First-principles data

1. Ba3BrTl (P21/m, no. 11): r2SCAN+rVV10 (remark: metallic, and in good metals electrons carry most of the heat) Pugh ratio (K/G) 1.93, P-wave velocity VP 2.28 km s⁻¹, shear wave velocity 1.26 km s⁻¹, average sound speed v_avg 1.40 km s⁻¹, Debye temp. 119 K, κ_min 0.22 W/(m K)
2. MoRuP (Pnma): DFT-r2SCAN normalized volume derivative of the magnetic moment, (V/M)(dM/dV) 2.61, bulk modulus (K) 276 GPa